Sn on Ni's site in amorphous Ni50Zr50, mean over sites
functional: DFT-r2SCAN
remark: this method missed its lab check; a learned potential made the glass; some hops differ from the host atom's; only 2 sites gave a value; sites were chosen for an easy hop of the host's atom
activation energy of the vacancy hop relative to Ni's own (barrier difference less binding): -0.50 eV

W on Zn's site with added H near the interface of amorphous Al2O3 on amorphous InGaZn4O7, 0.0 Å into the amorphous Al2O3 from interface 1
functional: DFT-HSE06
remark: one site in one model; the passivant doesn't stay bonded at the defect; its depth differs with its charge
net spin moment (charge state +4): 1 μB
largest Hirshfeld spin of one atom, on W (charge state +4): 0.78 μB

dissociation of adsorbed CH3OH into adsorbed CH3O and H on Ru(10-15) at an EtCp precoverage of 1.8 nm⁻², supercell area of 1.69 nm²
functional: harmonic transition-state theory on rev-vdW-DF2
remark: this method missed its lab check on clean surfaces' barriers; any barrier to entering the layer is left out
log10 of the reaction probability per collision from the gas (300 °C, if the layer doesn't block it): -0.3

reaction ZrCpCl3* → ZrCpCl2* + Cl* on Al-terminated D023-ZrAl3(110)
functional: harmonic transition-state theory on RPBE//rev-vdW-DF2
log10 of the forward rate constant in s⁻¹ (200 °C): 11.9
log10 of the forward rate constant in s⁻¹ (300 °C): 12.1
log10 of the forward rate constant in s⁻¹ (400 °C): 12.2
log10 of the backward rate constant in s⁻¹ (300 °C, per site at unit coverages): 6.1
log10 of the reaction probability per collision from the gas (300 °C): -5.6

bare cubic TaN(100), distorted, C atom (bonded to H and 2 C, and to Ta of the surface) of intact adsorbed Pt(MeCp)Me3, coverage 0.65 per nm²
functional: r2SCAN+rVV10
remark: the thin slab distorts; the surface is metastable, as it has a lower form; partly dissociated, with a bond stretched by over 18%
bond length C-H: 1.10 Å
bond length C-C: 1.46 Å
bond length C-Ta (to the surface): 2.32 Å
height above the adsorbate-free surface's top heavy atom: 1.7 Å

reaction C2H4* → 2 CH2* on Al/Cu-terminated η2-CuAl(001) (axes b < c < a)
functional: RPBE//rev-vdW-DF2
remark: not checked against measurements
reaction energy (each species adsorbed separately): 0.40 eV

(111) surface of germanium with every outermost atom terminated by a single hydrogen atom, etch step (*Ge)2GeCl2 + HCl(g) → (*Ge)GeCl3 + *GeH (HCl breaking the Ge-Ge back bond; once the site has reacted with 1 HCl), cell area 1.25 nm²
functional: HSE06-D3(BJ)//r2SCAN+rVV10
remark: its k-points omit Γ, so the gap may be too wide
calculated gap of the thin slab with its surface states (before the step): 1.87 eV
highest occupied level of the slab (before the step, relative to vacuum): -5.40 eV
lowest unoccupied level of the slab (before the step, relative to vacuum): -3.53 eV
calculated gap of the thin slab with its surface states (at the transition state): 1.02 eV
calculated gap of the thin slab with its surface states (with the products adsorbed): 1.43 eV

zinc-blende AlAs (F-43m), C on As's site next to interstitial H, charge -2, C2v symmetry, local vibrational mode: the 4th highest of 14
functional: DFT-r2SCAN
share of the mode's kinetic energy (on the defect's C): 0.81
share of the mode's kinetic energy (on an Al 1.79 Å from the defect's H, the higher in share of 2 such): 0.05
share of the mode's kinetic energy (on an Al 1.79 Å from the defect's H, the lower in share of 2 such): 0.05
share of the mode's kinetic energy (on an Al 1.98 Å from the defect's C, the higher in share of 2 such): 0.04
share of the mode's kinetic energy (on an Al 1.98 Å from the defect's C, the lower in share of 2 such): 0.03
angle of the motion from a ⟨100⟩ direction (for the defect's C): 1 degrees

a-GaZnO (Ga:Zn = 2:1), O atom (bonded to 3 Ga; 3.62 Å from the defect) at an O vacancy with one H 3.0 Å away (charge -1; as H on metal; the missing O was bonded to 2 Ga and 2 Zn; the metals nearest to the vacant site are Ga at 1.1 Å, Ga at 1.7 Å, Zn at 2.5 Å, Ga at 3.2 Å and Zn at 3.4 Å)
functional: DFT-r2SCAN
remark: such values missed their lab check; a learned potential made the glass; metals trap two of the electrons; includes a lasting rearrangement of the glass
quadrupole coupling C_Q of ¹⁷O: 6.19 MHz
field-gradient asymmetry η: 0.09

tetragonal ZrSiO4 (#141), defect pair of an yttrium dopant on a zirconium site and an yttrium dopant on a zirconium site, global-minimum configuration found for each charge state
functional: DD-r2SCAN
remark: not checked against measurements
relaxation volume (charge -1, Fermi level at the valence band top): 17.4 Å³
relaxation volume (charge -1, Fermi level at the conduction band bottom): 13.1 Å³

hexagonal Zr (#194), bismuth diffusion via vacancies, occupying the Zr lattice site, associated with a missing Zr atom
functional: DFT-r2SCAN
remark: this method missed its lab check on differences between solutes
activation energy of diffusion with equilibrium vacancies: 2.76 eV
activation energy of diffusion at a fixed vacancy concentration: 0.47 eV

the first transition state in the aqueous oxidation of the Si-H bond of SiH(GeH3)2-H (a cluster model of SiGe) by H2O2 with NH3, 3 further explicit waters, etchant at 1 mol/L, its parts already together, multistep oxidation; at this point: Si-O forms and H transfer
functional: B3LYP-D4/C-PCM
Si-H distance (bond to the leaving group): 1.483 Å
magnitude of the imaginary frequency: 95 cm-1
Si-O distance (forming bond): 2.287 Å
angle between the forming bond and the bond to the leaving group: 80 degrees

Mg3CdTe4 (P-43m), Sn on Cd's site, an ordered alloy
functional: DD-RSH-CAM
zero phonon line (electron capture at charge +1): 1.76 eV
relaxation energy (electron capture at charge +1): 0.45 eV
mean phonon energy (electron capture at charge +1): 20 meV
lower bound on the Huang Rhys factor (electron capture at charge +1): 22.0
classical barrier to nonradiative capture (electron capture at charge +1): 0.95 eV
emission peak if radiative (electron capture at charge +1): 1.31 eV

beryllium solute at the Σ9 (114)[1-10] coincidence-site-lattice symmetric tilt boundary in bcc molybdenum, one solute per 0.84 nm² of boundary area
functional: DFT-r2SCAN
remark: not checked against measurements
free-surface segregation energy from a substitutional site in bulk Mo (negative if bound) (solute left where the cleavage finds it): -1.47 eV

wurtzite-type GaN with chromium substituted on 25% of the cation sites, fully relaxed Ga36Cr12N48 supercell, one special quasi-random structure
functional: r2SCAN+rVV10
effective coordination number of Ga: 4.0
mean bond length of Ga: 1.945 Å
effective coordination number of Cr: 4.0
mean bond length of Cr: 1.954 Å
effective coordination number of N: 4.0
mean bond length of N: 1.947 Å

RuO adsorbed on the Al/Ru termination of RuAl(110)
functional: optB88-vdW//rev-vdW-DF2
remark: the same calculation in rev-vdW-DF2 missed its lab check; some starts fell apart, so it may be short-lived
formation energy (against Ru(s), H2O(g) and H2(g)): 1.18 eV

Rh(111) (clean surface), ordered monolayer of the phosphonic acid C8H19O3P (R-PO(OH)2 → RPO3H* + ½ H2, R = octyl), molecular coverage 4.6 nm⁻², 2 per periodic cell
functional: optB88-vdW on rev-vdW-DF2 geometries
remark: this kind of calculation missed its lab check; such changes were mostly too negative; noisy by about 0.05 eV
change in work function on coating: -1.52 eV

CH3C(CH3)CH3 on Al-terminated NiAl(100)
functional: r2SCAN+rVV10//rev-vdW-DF2
remark: the same calculation in rev-vdW-DF2 missed its lab check
formation energy (against CH4(g) and H2(g)): 1.88 eV

[Bi(NH3)3(H2O)5]3+ in water, distorted dodecahedral, singlet
functional: B3LYP-D4/C-PCM with no outer waters
O-H bond length of the most positive H: 0.971 Å
zero-point energy: 615.0 kJ/mol
coordination number of Bi: 8

cubic Cu (#225), cleavage along a (111) plane doped with S at Cu sites, 1 S per 2 primitive in-plane unit cells (planar density 9.04 × 10¹⁴ cm⁻²), electrically neutral cell, cleaved between layers initially 2.06 Å apart, S on the relaxed fracture surface
functional: DFT-r2SCAN
work function (of the face with S): 5.0 eV

sapphire (Al2O3), defect pair of a nitrogen dopant on an oxygen site and a magnesium dopant on an aluminum site, charge +1, spin 1/2, about C1 symmetry, nucleus: O with 4 Al at 1.84 to 2.01 Å, 2.59 Å from the atom with the most spin
functional: DFT-HSE06
principal ¹⁷O hyperfine value (smallest in size): -4.84 MHz
principal ¹⁷O hyperfine value (middle in size): -4.91 MHz
principal ¹⁷O hyperfine value (largest in size): -25.6 MHz
core-polarization part of the isotropic ¹⁷O hyperfine coupling: 5.37 MHz

Si(SiH3)2F-H cluster (silicon model) with its Si-H bond oxidized by H2O2 and HCl in aqueous solution, nonconcerted oxidation, 3 additional explicit H₂O, 1 M preformed etchant complex
functional: ωB97M-V/SMD//B3LYP-D4
remark: this method missed its lab check; in ωB97M-V/SMD it lies below a neighboring minimum, so is no barrier from that side
Gibbs energy of the first transition state relative to the separated reactants (Si-O forms and H transfer, 25 °C): 60.2 kJ/mol

isolated Pd adatom at the A-type step (square microfacet) of Re(0001)
functional: DFT-PBEsol
remark: the same calculation in r2SCAN+rVV10 missed its lab check on barriers
hopping barrier on the upper terrace: 0.357 eV
hopping barrier along the step's foot: 0.829 eV
barrier for descending the step by a hop, from its upper edge: 0.579 eV
Ehrlich-Schwoebel barrier by a hop (descent saddle less terrace saddle): 0.226 eV
barrier for descending the step by exchange, from its upper edge: 0.856 eV
Ehrlich-Schwoebel barrier by exchange (descent saddle less terrace saddle): 0.503 eV

1L MoS2 with a top-layer S vacancy concentration of 1/16, etch step O2(g) → O (on 1 Mo and 1 S) + O (on 3 Mo) (O2 breaking its O-O bond), cell area 1.40 nm²
functional: HSE06-D3(BJ)//r2SCAN+rVV10
remark: not checked against measurements
adsorption energy before reaction (negative if bound): -2.04 eV
reaction energy (from the separated reactants to the product): -3.63 eV